Computed values

| Crystal | Space group | System | Functional | Remark | Computed bandgap energy [eV] | experiment |
|---|---|---|---|---|---|---|
| full-Heusler HfNi2Sn | Fm-3m | - | optB86b-vdW | - | 0.00 | band gap = 0 eV (Heusler, a metal, no gap) |
| CoGeHf(1 0 0) surface | Pnma, No. 62 | slab thickness = 12.8 Å | HSE06 hybrid DFT | - | 0.00 | - |
| AuSn2 | C2/c | (001) surface, 4.3 Å film | HSE06 hybrid DFT | - | 0.00 | bulk AuSn2 (Pbca): band gap = 0 eV (a metal, no gap) |
| AuLa2Mg4Ni(0 1 0) surface | Amm2, No. 38 | slab thickness = 11.0 Å | DFT (PBEsol) | - | 0.00 | - |
| HfSi2Ti2(1 0 0) surface | P4/mbm, No. 127 | slab thickness = 6.9 Å | HSE12s | - | 0.00 | - |
| HfSiTa | - | film with its surfaces parallel to the (001) planes, about 7 Å thick, orientation given in the ordered crystal's axes, with niobium in place of the outermost hafnium | HSE06 hybrid DFT | - | 0.00 | - |
| GeMn4S8 | - | film with its surfaces parallel to the (001) planes, about 14 Å thick, orientation given in the ordered crystal's axes, with tellurium in place of the outermost sulfur | optB88-vdW | doubtful | 0.00 | - |
| Pt2S5TaTe | Cm, No. 8 | - | vdW-DF3-opt1 | - | 0.00 | - |
| Sc2Zn2Zr3(11-20) surface | R3m, No. 160 | slab thickness = 7.2 Å | HSE03 | - | 0.00 | - |
| Bi2CaIn2 | P6_3/mmc, No. 194 | - | r²SCAN+D3(BJ) | - | 0.00 | - |
| ordered Mg0.2Cd0.2Hg0.6Te(0 1 0) surface | Imm2, No. 44 | slab thickness = 9.2 Å | r2SCAN meta-GGA | - | 1.22 | - |
| AgOSeY(11-20) surface | R-3m, No. 166 | slab thickness = 3.9 Å | HSE06 hybrid DFT | - | 2.30 | - |
| Ca3In2Mg2 | Immm, No. 71 | - | HSE12s | - | 0.00 | - |
| B2Ba2CdO6 | - | film with its surfaces parallel to the (100) planes, around 8 Å in thickness | DFT (PBEsol) | - | 2.64 | - |
| Ru4RhAl5 | P4/m | (101) surface, 10.8 Å film | HISS | - | 0.00 | - |
| yttrium(III) fluoride (YF3) | P-3c1, No. 165 | (0001) slab, slab thickness = 10.4 Å | HISS+SOC | - | 10.27 | - |